First-principles data

an isolated pair of neutral Fe and Nb atoms, lowest electronic state found, relative to the separate atoms; scalar-relativistic r²SCAN (remark: not checked against measurements); interaction energy ΔE_int at 1.2 Å 29.65 eV; interaction energy ΔE_int at 1.3 Å 15.26 eV; interaction energy ΔE_int at 1.4 Å 6.754 eV; interaction energy ΔE_int at 1.5 Å 1.973 eV; interaction energy ΔE_int at 1.6 Å -0.502 eV; interaction energy ΔE_int at 1.8 Å -2.179 eV
isolated neutral S–I diatomic system, lowest-energy state found, with respect to the isolated atoms; scalar-relativistic MP2 (remark: not checked against measurements); interaction energy ΔE_int at 0.4 Å 2833.6 eV; interaction energy ΔE_int at 0.5 Å 1547.3 eV; interaction energy ΔE_int at 0.6 Å 923.1 eV; interaction energy ΔE_int at 0.7 Å 555.8 eV; interaction energy ΔE_int at 0.8 Å 347.4 eV; interaction energy ΔE_int at 0.9 Å 228.0 eV
isolated neutral Si–Ta diatomic system, lowest-energy state found, with respect to the isolated atoms; scalar-relativistic Hartree-Fock (remark: not checked against measurements); interaction energy ΔE_int at 0.25 Å 9583.3 eV; interaction energy ΔE_int at 0.3 Å 6080.1 eV; interaction energy ΔE_int at 0.35 Å 4063.4 eV; interaction energy ΔE_int at 0.4 Å 2827.2 eV; interaction energy ΔE_int at 0.45 Å 2016.0 eV; interaction energy ΔE_int at 0.5 Å 1457.4 eV
isolated neutral Be–Xe diatomic system, lowest-energy state found, with respect to the isolated atoms; scalar-relativistic r²SCAN (remark: not checked against measurements); interaction energy ΔE_int at 0.9 Å 85.27 eV; interaction energy ΔE_int at 1 Å 60.06 eV; interaction energy ΔE_int at 1.1 Å 42.76 eV; interaction energy ΔE_int at 1.2 Å 30.42 eV; interaction energy ΔE_int at 1.3 Å 21.56 eV; interaction energy ΔE_int at 1.4 Å 15.31 eV
isolated neutral As–I diatomic system, lowest-energy state found, with respect to the isolated atoms; scalar-relativistic LDA (remark: not checked against measurements); interaction energy ΔE_int at 0.3 Å 10315.3 eV; interaction energy ΔE_int at 0.35 Å 6994.7 eV; interaction energy ΔE_int at 0.4 Å 4909.0 eV; interaction energy ΔE_int at 0.45 Å 3453.1 eV; interaction energy ΔE_int at 0.5 Å 2498.7 eV; interaction energy ΔE_int at 0.6 Å 1413.8 eV
isolated neutral Ar–V diatomic system, lowest-energy state found, with respect to the isolated atoms; scalar-relativistic CCSD(T) (remark: not checked against measurements); interaction energy ΔE_int at 0.5 Å 871.9 eV; interaction energy ΔE_int at 0.6 Å 519.4 eV; interaction energy ΔE_int at 0.7 Å 316.2 eV; interaction energy ΔE_int at 0.8 Å 190.6 eV; interaction energy ΔE_int at 0.9 Å 118.8 eV; interaction energy ΔE_int at 1 Å 79.27 eV
isolated neutral O–Mg diatomic system, lowest-energy state found, with respect to the isolated atoms; scalar-relativistic PBE0 (remark: not checked against measurements); interaction energy ΔE_int at 0.3 Å 1021.0 eV; interaction energy ΔE_int at 0.35 Å 704.7 eV; interaction energy ΔE_int at 0.4 Å 495.1 eV; interaction energy ΔE_int at 0.45 Å 354.3 eV; interaction energy ΔE_int at 0.5 Å 258.3 eV; interaction energy ΔE_int at 0.6 Å 145.3 eV
isolated neutral Cr–In diatomic system, lowest-energy state found, with respect to the isolated atoms; scalar-relativistic r²SCAN (remark: not checked against measurements); interaction energy ΔE_int at 2 Å 1.944 eV; interaction energy ΔE_int at 2.2 Å 0.295 eV; interaction energy ΔE_int at 2.4 Å -0.478 eV; interaction energy ΔE_int at 2.6 Å -0.897 eV
isolated neutral N–K diatomic system, lowest-energy state found, with respect to the isolated atoms; scalar-relativistic LDA (remark: not checked against measurements); interaction energy ΔE_int at 1.4 Å 2.627 eV; interaction energy ΔE_int at 1.5 Å 1.565 eV; interaction energy ΔE_int at 1.6 Å 0.906 eV; interaction energy ΔE_int at 1.8 Å -0.276 eV; interaction energy ΔE_int at 2 Å -1.181 eV; interaction energy ΔE_int at 2.2 Å -1.462 eV
isolated neutral Se–Br diatomic system, lowest-energy state found, with respect to the isolated atoms; scalar-relativistic ωB97M-V (remark: not checked against measurements); interaction energy ΔE_int at 1.3 Å 40.48 eV; interaction energy ΔE_int at 1.4 Å 25.44 eV; interaction energy ΔE_int at 1.5 Å 15.32 eV; interaction energy ΔE_int at 1.6 Å 8.583 eV; interaction energy ΔE_int at 1.8 Å 1.314 eV; interaction energy ΔE_int at 2 Å -1.522 eV
isolated neutral Sr–Sr atom pair, lowest-energy state found, with respect to the isolated atoms; scalar-relativistic PBE0 (remark: not checked against measurements); interaction energy ΔE_int at 3.5 Å 0.447 eV; interaction energy ΔE_int at 3.75 Å 0.123 eV; interaction energy ΔE_int at 4 Å -0.057 eV
isolated neutral Rb–Pb diatomic system, lowest-energy state found, with respect to the isolated atoms; scalar-relativistic PBE0 (remark: not checked against measurements); interaction energy ΔE_int at 0.35 Å 10316.7 eV; interaction energy ΔE_int at 0.4 Å 7125.4 eV; interaction energy ΔE_int at 0.45 Å 5012.3 eV; interaction energy ΔE_int at 0.5 Å 3577.2 eV; interaction energy ΔE_int at 0.6 Å 1957.3 eV; interaction energy ΔE_int at 0.7 Å 1154.6 eV
isolated neutral Ti–Lu diatomic system, lowest-energy state found, with respect to the isolated atoms; scalar-relativistic CCSD(T) (remark: not checked against measurements); interaction energy ΔE_int at 1.8 Å 3.013 eV; interaction energy ΔE_int at 2.2 Å 0.015 eV
isolated neutral Be–Re diatomic system, lowest-energy state found, with respect to the isolated atoms; scalar-relativistic MP2 (remark: not checked against measurements; lacks spin-orbit coupling, which matters here); interaction energy ΔE_int at 1.3 Å 9.495 eV; interaction energy ΔE_int at 1.4 Å 6.071 eV; interaction energy ΔE_int at 1.5 Å 3.842 eV; interaction energy ΔE_int at 1.6 Å 2.437 eV; interaction energy ΔE_int at 1.8 Å 0.887 eV; interaction energy ΔE_int at 2 Å -0.012 eV
isolated neutral Sr–Hg diatomic system, lowest-energy state found, with respect to the isolated atoms; scalar-relativistic CCSD(T) (remark: not checked against measurements); interaction energy ΔE_int at 1 Å 265.7 eV; interaction energy ΔE_int at 1.1 Å 171.3 eV; interaction energy ΔE_int at 1.2 Å 113.1 eV; interaction energy ΔE_int at 1.3 Å 76.25 eV; interaction energy ΔE_int at 1.4 Å 52.34 eV; interaction energy ΔE_int at 1.5 Å 36.60 eV
isolated neutral Sr–Sb diatomic system, lowest-energy state found, with respect to the isolated atoms; scalar-relativistic LDA (remark: not checked against measurements); interaction energy ΔE_int at 1.3 Å 75.04 eV; interaction energy ΔE_int at 1.4 Å 51.38 eV; interaction energy ΔE_int at 1.5 Å 35.09 eV; interaction energy ΔE_int at 1.6 Å 23.90 eV; interaction energy ΔE_int at 1.8 Å 10.88 eV; interaction energy ΔE_int at 2 Å 4.411 eV
isolated neutral Ga–Sr diatomic system, lowest-energy state found, with respect to the isolated atoms; scalar-relativistic MP2 (remark: not checked against measurements); interaction energy ΔE_int at 2.6 Å 0.280 eV
isolated neutral B–Ni diatomic system, lowest-energy state found, with respect to the isolated atoms; scalar-relativistic CCSD(T) (remark: not checked against measurements); interaction energy ΔE_int at 0.8 Å 46.96 eV; interaction energy ΔE_int at 0.9 Å 25.62 eV; interaction energy ΔE_int at 1 Å 13.68 eV; interaction energy ΔE_int at 1.1 Å 6.643 eV; interaction energy ΔE_int at 1.2 Å 2.411 eV; interaction energy ΔE_int at 1.3 Å -0.336 eV
isolated neutral H–Nb diatomic system, lowest-energy state found, with respect to the isolated atoms; scalar-relativistic Hartree-Fock (remark: not checked against measurements); interaction energy ΔE_int at 1.2 Å 2.612 eV; interaction energy ΔE_int at 1.3 Å 0.888 eV; interaction energy ΔE_int at 1.4 Å -0.266 eV
isolated neutral K–W diatomic system, lowest-energy state found, with respect to the isolated atoms; scalar-relativistic r²SCAN (remark: not checked against measurements); interaction energy ΔE_int at 0.3 Å 8082.8 eV; interaction energy ΔE_int at 0.35 Å 5399.0 eV; interaction energy ΔE_int at 0.4 Å 3717.3 eV; interaction energy ΔE_int at 0.45 Å 2605.9 eV; interaction energy ΔE_int at 0.5 Å 1868.4 eV; interaction energy ΔE_int at 0.6 Å 1031.4 eV
isolated neutral H–Al diatomic system, lowest-energy state found, with respect to the isolated atoms; scalar-relativistic MP2 (remark: not checked against measurements); interaction energy ΔE_int at 0.6 Å 33.16 eV; interaction energy ΔE_int at 0.7 Å 20.84 eV; interaction energy ΔE_int at 0.8 Å 12.46 eV; interaction energy ΔE_int at 0.9 Å 6.805 eV; interaction energy ΔE_int at 1 Å 3.044 eV; interaction energy ΔE_int at 1.1 Å 0.577 eV
isolated neutral Ar–Te diatomic system, lowest-energy state found, with respect to the isolated atoms; scalar-relativistic LDA (remark: not checked against measurements); interaction energy ΔE_int at 3.25 Å -0.054 eV; interaction energy ΔE_int at 3.5 Å -0.065 eV
isolated neutral Y–Tc diatomic system, lowest-energy state found, with respect to the isolated atoms; scalar-relativistic LDA (remark: not checked against measurements); interaction energy ΔE_int at 0.3 Å 10120.7 eV; interaction energy ΔE_int at 0.35 Å 6831.6 eV; interaction energy ΔE_int at 0.4 Å 4861.3 eV; interaction energy ΔE_int at 0.45 Å 3426.8 eV; interaction energy ΔE_int at 0.5 Å 2451.0 eV; interaction energy ΔE_int at 0.6 Å 1361.1 eV
isolated neutral Al–Ga diatomic system, lowest-energy state found, with respect to the isolated atoms; scalar-relativistic CCSD(T) (remark: not checked against measurements); interaction energy ΔE_int at 0.2 Å 7703.6 eV; interaction energy ΔE_int at 0.25 Å 4855.8 eV; interaction energy ΔE_int at 0.3 Å 3176.0 eV; interaction energy ΔE_int at 0.35 Å 2150.7 eV; interaction energy ΔE_int at 0.4 Å 1497.6 eV; interaction energy ΔE_int at 0.45 Å 1074.9 eV
isolated neutral Y–Re diatomic system, lowest-energy state found, with respect to the isolated atoms; scalar-relativistic LDA (remark: not checked against measurements); interaction energy ΔE_int at 0.35 Å 9848.7 eV; interaction energy ΔE_int at 0.4 Å 6763.8 eV; interaction energy ΔE_int at 0.45 Å 4751.5 eV; interaction energy ΔE_int at 0.5 Å 3359.1 eV; interaction energy ΔE_int at 0.6 Å 1766.9 eV; interaction energy ΔE_int at 0.7 Å 1006.5 eV
isolated neutral Cl–Mn diatomic system, lowest-energy state found, with respect to the isolated atoms; scalar-relativistic ωB97M-V (remark: not checked against measurements); interaction energy ΔE_int at 0.5 Å 851.2 eV; interaction energy ΔE_int at 0.6 Å 497.5 eV; interaction energy ΔE_int at 0.7 Å 292.8 eV; interaction energy ΔE_int at 0.8 Å 169.0 eV; interaction energy ΔE_int at 0.9 Å 102.1 eV; interaction energy ΔE_int at 1 Å 65.77 eV
isolated neutral Y–Ta diatomic system, lowest-energy state found, with respect to the isolated atoms; scalar-relativistic CCSD(T) (remark: not checked against measurements; lacks spin-orbit coupling, which matters here); interaction energy ΔE_int at 1.8 Å 3.688 eV; interaction energy ΔE_int at 2 Å -0.012 eV
isolated neutral Ni–La diatomic system, lowest-energy state found, with respect to the isolated atoms; scalar-relativistic LDA (remark: not checked against measurements); interaction energy ΔE_int at 1.3 Å 25.82 eV; interaction energy ΔE_int at 1.4 Å 13.23 eV; interaction energy ΔE_int at 1.5 Å 5.395 eV; interaction energy ΔE_int at 1.6 Å 0.599 eV; interaction energy ΔE_int at 1.8 Å -3.967 eV; interaction energy ΔE_int at 2 Å -5.402 eV
isolated neutral H–V diatomic system, lowest-energy state found, with respect to the isolated atoms; scalar-relativistic CCSD(T) (remark: not checked against measurements); interaction energy ΔE_int at 0.6 Å 37.16 eV; interaction energy ΔE_int at 0.7 Å 21.82 eV; interaction energy ΔE_int at 0.8 Å 13.13 eV; interaction energy ΔE_int at 0.9 Å 7.692 eV; interaction energy ΔE_int at 1 Å 4.034 eV; interaction energy ΔE_int at 1.1 Å 1.583 eV
an isolated pair of neutral Cu and Os atoms, lowest electronic state found, relative to the separate atoms; scalar-relativistic MP2 (remark: not checked against measurements; lacks spin-orbit coupling, which matters here); interaction energy ΔE_int at 1.8 Å 2.134 eV; interaction energy ΔE_int at 2 Å -0.455 eV; interaction energy ΔE_int at 2.2 Å -1.319 eV
isolated neutral Sn–Ir diatomic system, lowest-energy state found, with respect to the isolated atoms; scalar-relativistic ωB97M-V (remark: not checked against measurements); interaction energy ΔE_int at 0.9 Å 478.4 eV; interaction energy ΔE_int at 1 Å 302.6 eV
isolated neutral O–Kr diatomic system, lowest-energy state found, with respect to the isolated atoms; scalar-relativistic MP2 (remark: not checked against measurements); interaction energy ΔE_int at 0.15 Å 9610.5 eV; interaction energy ΔE_int at 0.2 Å 5567.5 eV; interaction energy ΔE_int at 0.25 Å 3595.5 eV; interaction energy ΔE_int at 0.3 Å 2384.1 eV; interaction energy ΔE_int at 0.35 Å 1625.1 eV; interaction energy ΔE_int at 0.4 Å 1141.9 eV